Simulation summary

| Compound | System | Method | Remark | Infrared intensity per cell for polarization perpendicular to the surface [km/mol] |
|---|---|---|---|---|
| hydroxylated α-cristobalite SiO2(101) (single silanols, 4.9 OH/nm²) | band of the bend of OH bonded to Si (mixed with the Si-O stretch of OH bonded to Si; bend of CH bonded to two C and Hf; one mode per cell) at the reacting site after the step O-H* + HfCp2Me2 → O-Hf(C5H5)2Me* + CH4, 1.6 nm² cell | GGA-PBEsol | not checked against measurements; the product may have lower forms | 77 |